La<sub>2</sub>YbNiPt<sub>2</sub>Pb<sub>3</sub> (Amm2, no. 38); r²SCAN; mean Bader basin volume (La) 21.6 Å³; mean Bader basin volume (Yb) 16.8 Å³; mean Bader basin volume (Ni) 16.4 Å³; mean Bader basin volume (Pt) 28.0 Å³; mean Bader basin volume (Pb) 26.8 Å³
Mg<sub>4</sub>Ag<sub>3</sub>Ga<sub>2</sub> (C2/m, no. 12); r²SCAN; mean Bader basin volume (Mg) 6.5 Å³; mean Bader basin volume (Ag) 27.2 Å³; mean Bader basin volume (Ga) 27.5 Å³
ordered Rb<sub>0.4</sub>Na<sub>0.6</sub>I (C2/m, no. 12); r2SCAN+rVV10; mean Bader basin volume (Rb) 30.1 Å³; mean Bader basin volume (Na) 10.7 Å³; mean Bader basin volume (I) 59.5 Å³
SrLaPdAu (Amm2, no. 38); r²SCAN; mean Bader basin volume (Sr) 19.6 Å³; mean Bader basin volume (La) 25.1 Å³; mean Bader basin volume (Pd) 30.9 Å³; mean Bader basin volume (Au) 33.8 Å³
Cs<sub>2</sub>CdBiH (P2<sub>1</sub>/m, no. 11); r2SCAN+rVV10; mean Bader basin volume (Cs) 43.5 Å³; mean Bader basin volume (Cd) 30.0 Å³; mean Bader basin volume (Bi) 58.4 Å³; mean Bader basin volume (H) 15.4 Å³
Sc<sub>2</sub>NiIr (Fm-3m, no. 225); r²SCAN; mean Bader basin volume (Sc) 10.1 Å³; mean Bader basin volume (Ni) 17.5 Å³; mean Bader basin volume (Ir) 27.0 Å³
YPd<sub>5</sub>Al (P4/mmm, no. 123); r²SCAN; mean Bader basin volume (Y) 13.2 Å³; mean Bader basin volume (Pd) 19.7 Å³; mean Bader basin volume (Al) 5.7 Å³
Ba2Sr5Ca4 (C2/m); r²SCAN; mean Bader basin volume (Ba) 48.9 Å³; mean Bader basin volume (Sr) 39.6 Å³; mean Bader basin volume (Ca) 70.5 Å³
Pd<sub>5</sub>PbSb (P4/mmm, no. 123); r²SCAN; mean Bader basin volume (Pd) 17.7 Å³; mean Bader basin volume (Pb) 18.3 Å³; mean Bader basin volume (Sb) 18.3 Å³
Cr<sub>2</sub>Ti<sub>6</sub>O<sub>15</sub> (P-1, no. 2); r2SCAN+U; mean Bader basin volume (Cr) 7.7 Å³; mean Bader basin volume (Ti) 6.8 Å³; mean Bader basin volume (O) 12.1 Å³
Ag<sub>4</sub>In (I4/m, no. 87); r²SCAN; mean Bader basin volume (Ag) 18.1 Å³; mean Bader basin volume (In) 18.3 Å³
RaPb<sub>3</sub>F<sub>8</sub> (I4/mmm, no. 139); r²SCAN; mean Bader basin volume (Ra) 27.2 Å³; mean Bader basin volume (Pb) 21.3 Å³; mean Bader basin volume (F) 15.5 Å³
SrSc<sub>2</sub>Ni<sub>3</sub> (P4/mmm, no. 123); r²SCAN; mean Bader basin volume (Sr) 18.9 Å³; mean Bader basin volume (Sc) 11.0 Å³; mean Bader basin volume (Ni) 22.1 Å³
C<sub>12</sub>H<sub>14</sub>Cl<sub>4</sub>N<sub>2</sub>O<sub>2</sub>U (P-1, no. 2); r2SCAN+rVV10; mean Bader basin volume (N) 12.9 Å³; mean Bader basin volume (H) 5.6 Å³; mean Bader basin volume (U) 16.1 Å³; mean Bader basin volume (C) 10.1 Å³; mean Bader basin volume (O) 16.9 Å³; mean Bader basin volume (Cl) 34.0 Å³
Ti3Ni4 (R-3); r²SCAN; mean Bader basin volume (Ti) 9.6 Å³; mean Bader basin volume (Ni) 15.3 Å³
Cs<sub>3</sub>TlGe<sub>2</sub>O<sub>7</sub> (C2/c, no. 15); r²SCAN; mean Bader basin volume (Cs) 36.4 Å³; mean Bader basin volume (Tl) 18.5 Å³; mean Bader basin volume (Ge) 8.1 Å³; mean Bader basin volume (O) 18.0 Å³